Simulation summary

formula, system, functional, remark, shortest bond from adsorbate N to surface Ir [Å], C-H bond length within the adsorbate [Å], C-N bond length within the adsorbate [Å]
HCN adsorbed on the Ir(111) surface precovered with 6.8 × 10^14 CN/cm², slab cell with a surface area of 1.03 nm², rev-vdW-DF2, the search may have missed a lower arrangement of the layer, 1.97, 1.08, 1.15